Calculated properties

alpha-quartz SiO2, Zr substituting for Si paired with the H interstitial, charge 0, spin 1/2, about C1 symmetry, nucleus: O with 2 Si at 1.61 to 1.62 Å, 3.47 Å from the atom with the most spin / PBEsol on HSE06 geometries (remark: this charge is never the stable one) / isotropic ¹⁷O hyperfine coupling a: -59.3 MHz / axial ¹⁷O hyperfine coupling b (A∥ = a + 2b): -1.99 MHz / quadrupole coupling eQVzz/h of ¹⁷O: -5.17 MHz / net spin on the atom (in its Voronoi cell): 0.047 electrons